formula, symmetry, system, functional, remark, result
4H-SiC, P63mc, "Te on C's site, 4H polytype, quasi-cubic (k) C site, neutral, 1e20 defects/cm³, averaged over directions", HSE06 (partly with r²SCAN force constants) + T-matrix and Boltzmann transport, "the same calculation in r2SCAN missed its lab check; from a small supercell, whose images affect the defect strongly", lattice thermal conductivity at 300 K with defect scattering from the mass difference only 158 W m⁻¹ K⁻¹; phonon thermal conductivity at 300 K with defect-induced force-constant changes but no mass difference 271 W m⁻¹ K⁻¹
gas-phase dissociative electron attachment e⁻ + SnHMe2 → SnMe2⁻ + H, -, -, PBE0-D3(BJ)//ωB97X-D3(BJ), not checked against measurements, minimum energy thermochemically required for the reaction at 0 K 1.16 eV